HSE06 on r²SCAN geometries gives an In atom (bonded to 6 O at 2.09 to 2.45 Å) in amorphous indium-zinc oxide (5:1 In:Zn) (defect-free, melt-quenched sample 6) (remark: such values missed their lab check, which had only other elements; a learned potential made the glass) a C_Q(¹¹⁵In) of 252 MHz.
RPBE//r²SCAN+rVV10 predicts that the reaction HBr(g) → Br(surface) + 1/2 H2(g) on Rh(100) + 3.5 Br/nm² (adsorbed on the bare surface) (A = 1.15 nm² per surface cell) (remark: r2SCAN+rVV10 missed its lab check) has a coverage-averaged reaction energy, 0 → this coverage of -1.35 eV.
r²SCAN + Landauer transport predicts that the (10-16) twin boundary in WC-type TaN (remark: this method missed its lab check on pure metals' clean boundaries; sensitive to the cell, as the crystal has few channels; may not be converged) has a specific resistance of 245 fΩ m², an average electron reflection coefficient of 85.3 % and a Landauer conductance per unit area of 0.003489 ×10¹⁵ S/m².
DFT (PBEsol) predicts that the band of the bend of CH bonded to two C and Co (mixed with the C-C stretch of CH bonded to two C and Co; the highest in wavenumber of 6 such; 2 modes per cell) at the reacting site after the step CoCp(CO)2 → Co(C5H5)(CO)* + CO* on pristine Ru(0001) slab (A_cell = 1.0 nm²) (remark: such values missed their lab check in r2SCAN+rVV10; the product may have lower forms) has a mean harmonic wavenumber weighted by IR intensity of 1397 cm^-1.
hybrid DFT (HSE06) predicts that the (Si_Hf + Si_Hf) complex in ferroelectric orthorhombic HfO2 (charge state -1, total spin 1/2, approximate point group C1) (remark: this charge is never the stable one; the electron may be partly the host's own) has a total spin-up minus spin-down population of the Hf atoms of 0.03 electrons, a total spin-up minus spin-down population of the O atoms of 0.35 electrons and a total spin-up minus spin-down population of the Si atoms of 0.62 electrons.
optB86b-vdW on r²SCAN geometries predicts that beryllium diffusion via vacancies in WC in P-6m2, No. 187 (substituting for W, as a complex with a vacant W site) (remark: not checked against measurements; activation energies built on it missed their lab check) has a migration energy in the (001) plane of 3.41 eV, an upper bound on the barrier to 3D long-range migration, E_m of 4.10 eV and a peak energy of the highest impurity–vacancy exchange step, measured from the most strongly bound impurity–vacancy pair of 0.63 eV.
PBEsol ΔSCF on r²SCAN+rVV10 geometries predicts that a surface Zr atom (bonded to 6 O, and to As of the adsorbate; 1.1 Å below the adsorbate-free surface's top heavy atom) beside intact adsorbed AsH3 on bare monoclinic ZrO2(-111) (coverage 0.75 per nm²) (remark: its lab check passed, but had no case like this; its calibration, in a metal, may not carry over; less sure for a transition metal in a compound) has a binding energy E_b of the zirconium 3d5/2 level with respect to the vacuum level of the surface without adsorbates (calibrated to one measured line) of 186.53 eV.
r²SCAN-D4/SMD//B3LYP-D4 predicts that neutral aqueous hydrolysis of WO2(OH)–OWO2OH (a cluster mimicking WO3) at the W–O bond (no additional explicit waters, 1 M etchant, hydrolysis path) (remark: this method missed its lab check; the metal has fewer neighbors than in many solids, so may react far more easily than its film; the metal may hold too few waters; ωB97M-V's barriers on metals are below measured ones; forms with a further bridge, which can be much lower, were left out) has a largest free energy barrier at 25 °C measured from the reactants or any preceding minimum of 23.9 kJ mol⁻¹ and a log10 of the reaction rate per bond in 1/s from the Eyring equation for pure water at 25 °C of 8.6.
DD-PBE0 on HSE06 geometries predicts that the (V_Al + Zn_Al) complex in alpha-Al2O3 (charge -1, spin 3/2, about C1 symmetry, nucleus: Al with 6 O at 1.82 to 2.00 Å, 3.71 Å from the atom with the most spin, mean of 2 alike) (remark: the ground state is unsure; the isotropic part lacks core polarization) has an isotropic hyperfine parameter a for ²⁷Al of -8.38 MHz and a b(²⁷Al) = (A_∥ − A_iso)/2 of 0.50 MHz.
ωB97X-D3(BJ) gives the reactant complex of the gas-phase abstraction Al(CH3CH(CH3)O)(CH3)2 + H → Al(CH3CH(CH3)O)(CH2)(CH3) + H2 (doublet state) a C-H internuclear distance for the bond broken in going from reactants to products of 1.09 angstrom, a Mayer bond order (MBO) of the C–H bond cleaved during the reaction of 0.95, a H–H distance (bond formed in the reaction) of 2.98 angstrom and a bond order (Mayer) of the H-H bond created by the reaction of 0.00.
r²SCAN+rVV10 gives the reaction H(g) + Cl* → HCl(g) (abstraction by a radical) at a surface C atom on otherwise H-terminated diamond(001)-(2×1) surface (C-H at a neighbouring site, 1.01 nm² periodic surface cell) a ΔE_ZPE of the intrinsic activation barrier (adsorbed state → TS) of -0.01 eV, a zero-point vibrational contribution to the energy of the activated complex, relative to the separated reactants of 0.02 eV, a zero-point vibrational contribution to ΔE_ads in the pre-reaction state of 0.03 eV and a difference in zero-point energy between the separated products and the separated reactants (products minus reactants) of 0.12 eV.
hybrid DFT (HSE06) predicts that Ir_Al in wurtzite AlN in P6_3mc, No. 186 (charge 0, spin 1, about C3v symmetry, nucleus: N with 4 Al at 1.87 to 1.90 Å, 4.79 Å from the atom with the most spin, mean of 6 alike) has a net p-electron spin within the atom's projector augmented-wave sphere of 0.006 electrons.
transition-state theory on r²SCAN+rVV10 predicts that a single Pt atom adsorbed on Al(111) at a biaxial strain of −1.5% (remark: not checked against measurements) has a per-path rate constant for hopping in the lowest-barrier direction at 25 °C of 4.8e+10 s⁻¹ and a per-path rate constant for hopping in the lowest-barrier direction at 100 °C of 1.1e+11 s⁻¹.
RPBE//r²SCAN+rVV10 predicts that the etch step *GaCl2 + HCl(g) → *GaCl2-Cl + H (on 1 P), where Cl is shared with Ga (HCl splitting its H-Cl bond; once the site has reacted with 2 HCl) on bare GaP(110) surface (A = 1.25 nm² per surface cell) (remark: not checked against measurements) has an E_ads of the reactant prior to reaction (more negative = stronger binding) of -0.10 eV and a ΔE_rxn (separated reactants → product) of -0.37 eV.
ωB97M-V//ωB97X-D3(BJ) predicts that the gas-phase ligand metathesis Sb(N(CH3)2)3 + Al(CH3)3 → Sb(N(CH3)2)2(CH3) + Al(N(CH3)2)(CH3)2 has a quantum tunnelling correction factor at 100 °C from the Eckart model for the highest transition state of 1, a quantum tunnelling correction factor at 200 °C from the Eckart model for the highest transition state of 1, a quantum tunnelling correction factor at 300 °C from the Eckart model for the highest transition state of 1 and a quantum tunnelling correction factor at 400 °C from the Eckart model for the highest transition state of 1.
r²SCAN ΔSCF on r²SCAN+rVV10 geometries gives a surface Si atom (bonded to Si and 2 Ge, and to O of the adsorbate; 4.6 Å below the adsorbate-free surface's top heavy atom) beside reacted O3 (split into 2 × O (on Si) and O (on Ge and Si)) on Cl/Si0.5Ge0.5(100)-(2×1) with two Cl per dimer, one on each atom (surface coverage 0.82 nm⁻²) (remark: one random arrangement of the alloy; other products may be lower) a binding energy E_b of the silicon 2p3/2 level with respect to the vacuum level of the surface without adsorbates (calibrated to one measured line) of 106.19 eV, a Si 2p3/2 core-level shift with respect to the substrate line of 0.88 eV, an initial-state Si 2p3/2 chemical shift referenced to the substrate signal of 0.55 eV and a relaxation contribution to the Si 2p3/2 chemical shift with respect to the substrate peak of 0.33 eV.
r²SCAN ΔSCF on r²SCAN+rVV10 geometries gives an F atom (bonded to W, and to Co of the surface; F-W 1.94 Å, F-surface Co 2.14 Å; one of 2 alike) of intact adsorbed WF6 on bare Co(0001) (coverage 1.19 per nm²) (remark: its lab check passed, but had no case like this; partly dissociated, with a bond stretched by over 18%) a F 1s core-level binding energy (CLBE, Fermi-level reference, aligned to one measured peak) of 684.30 eV.
PBEsol on HSE06 geometries predicts that the (V_O + Sr_Hf) complex in HfZrO4 in Pc, No. 7 (polar orthorhombic phase, Hf and Zr in alternate (001) planes, charge +1, spin 1/2, on the O site with 2 Hf and 1 Zr at a mean 2.11 Å, about C1 symmetry, nucleus: Zr with 7 O at 2.07 to 2.26 Å, 2.07 Å from the atom with the most spin) (remark: this charge is never the stable one; the isotropic part lacks core polarization) has a b(⁹¹Zr) (axial hf coupling, A∥ = a + 2b) of -0.79 MHz.
DFT (r2SCAN) predicts that substitutional Si on the Pt site at the (111) intrinsic stacking fault in Pt in Fm-3m, No. 225 has a net atomic charge of Si from Bader analysis, site nearest the fault plane of 1.52 e.
a mean-field microkinetic model on rev-vdW-DF2 (worse than guessing on published processes) gives Ir thermal ALD on the Ir(211) surface with Ir(acac)3 as the precursor and O3 as the co-reactant (doses: 10 Pa for 2 s then 100 Pa for 10 s, with 5 s purges, acac: acetylacetonate) (remark: this model missed its lab check; every site acts as a step edge in the model; the model has no sink for the precursor's carbon, so any that stays limits growth; crowding rests on a rough rule; saturation is unsure, as dense layers rebuild the surface; no growth of Ir, with solid IrO2 favoured; that may be false, as this functional puts deposition too far uphill) a net growth per cycle (GPC) of Ir at 100 °C of 0.016 atoms/nm².
LC-ωPBE-D3(BJ)/SMD//B3LYP-D4 predicts that the H3O⁺-assisted aqueous reaction of HF with the low-k SiOCH model cluster Si(OSiH3)2(CH3)-OSiH3 that breaks the Si–O bond (3 explicit H2O added, c(etchant) = 1 mol/L, etchant parts already associated, a second alternative to the lowest path, associative) (remark: this method missed its lab check) has a largest free energy barrier at 25 °C measured from the reactants or any preceding minimum of 91.3 kJ mol⁻¹.
LC-ωPBE-D3(BJ)/SMD//B3LYP-D4 gives the aqueous oxidation of the Si-B bond of SiH2(OH)-BH3⁻ (a cluster model of boron-doped silicon) by H2O2 (3 extra explicit H2O, [etchant] = 1 M, multistep oxidation, not the lowest path found) (remark: this method missed its lab check) a largest free energy barrier at 25 °C measured from the reactants or any preceding minimum of 171.1 kJ mol⁻¹.
DFT (r2SCAN) predicts that an O atom (bonded to 2 In and 1 Ga at 1.89 to 2.11 Å) in amorphous In-Ga oxide (In:Ga = 1:2) (defect-free, quenched sample 3) (remark: such values missed their lab check; a learned potential made the glass) has a C_Q(¹⁷O) of 3.22 MHz and a quadrupolar asymmetry of 0.82.
ωB97M-V/SMD//B3LYP-D4 gives the first transition state in the aqueous cleavage of the Si-O bond of SiF-O at a bridgehead of the cage Si(OSiH2O)3SiH (a cluster model of SiO2) by HF2⁻ (3 further explicit waters, etchant at 1 mol/L, associative path; at this point: Si-F forms) a Si-O Wiberg bond order (bond to the leaving group) of 0.65, an IAO atomic charge at the Si centre of 1.96 e, a leaving-oxygen IAO charge of -1.02 e and a Wiberg bond order (WBO) of the forming silicon–fluorine bond of 0.21.